Computed values

## InAs (F-43m), in biaxial tension in (111), equal strains in the plane, free along its normal
DFT (PBEsol) results
mean in-plane true stress σ_∥ (biaxial ε = 24%): 9.68 GPa
mean in-plane true stress σ_∥ (biaxial ε = 26%): 9.51 GPa